Calculated properties

We ran r2SCAN on a neutral Au-on-Ag antisite (Au_Ag) in tetragonal intermetallic AuAg2Sn (No. 123) (32-site supercell) and found that its electronic DOS in a window of about ±0.4 eV centered on the Fermi energy is 0.294 states/eV per atom.
When the (11-20) face of rhombohedral aluminum niobium carbide (AlNbC2) (No. 166) (slab thickness = 4.7 Å) is calculated with r2SCAN, the avg. NN distance r_NN is 2.133 Å, the height difference between the highest and lowest nuclei in the film is 3.139 Å and the minimum interatomic distance is 2.076 Å.
We ran HSEsol on the (10-10) face of trigonal intermetallic Sc2Pd3Al (No. 164) (slab thickness = 3.9 Å) and found that its theoretical energy gap is 0.00 eV.
When FeNi9Zn2 (P4/mmm) is calculated with r2SCAN, the unit-cell parameter a is 3.530 Å and the c-axis length is 10.55 Å.
When a Li substitutional on Al (Li_Al) (next to 1 C and 3 N) in rhombohedral Al8C3N4 (No. 166) (on 1 of 24 sublattice sites) is calculated with PBEsol, the energy of substitution is 3.00 eV.
When a neutral Zr vacancy (V_Zr) in tetragonal zirconium titanate (No. 109) (36-atom supercell, elemental reference states) is calculated with MS2 (remark: doubtful: it includes the strain energy of another functional's geometry), the E_form is 16.71 eV.
When orthorhombic intermetallic Pt4CuAl3 (No. 69) is calculated with PBEsol (remark: doubtful: it relaxed to a cell whose proportions differ from the given one's by over 8%), the elastic constant C33 is 289.8 GPa, the elastic constant C44 is 93.29 GPa, the Poisson's ratio (Voigt–Reuss–Hill average) is 0.316, the polycrystalline P-wave velocity is 4.896 km s⁻¹, the polycrystalline shear wave velocity is 2.539 km s⁻¹ and the θ_D from the mean sound velocity is 351.7 K.
We ran HSE06 on rhombohedral tin bismuth phosphide (Sn4Bi2P) (No. 166) and found that its theoretical energy gap is 0.00 eV.
We ran HSE06 on orthorhombic strontium nickel silicide (Sr2NiSi3) (No. 25) and found that its electronic DOS in a window of about ±0.4 eV centered on the Fermi energy is 0.275 states/eV per atom.
When a (001) thin film of cadmium mercury telluride (CdHgTe2) (ca. 12 Å thick, in the ordered crystal's own setting) is calculated with PBEsol, the unit-cell parameter a is 4.604 Å, the b lattice parameter is 11.61 Å, the avg. NN distance r_NN is 2.745 Å and the thickness excluding van der Waals radii is 10.22 Å.
We ran optB88-vdW on the (11-20) face of trigonal gold tin arsenide (AuSnAs) (No. 156) (slab thickness = 5.9 Å) and found that its E_vac − E_F is 4.72 eV.
We ran HSEsol on the (11-20) face of rhombohedral potassium beryllium phosphide (K4BeP2) (No. 166) (slab thickness = 13.8 Å) and found that its VBM depth below vacuum is 2.91 eV.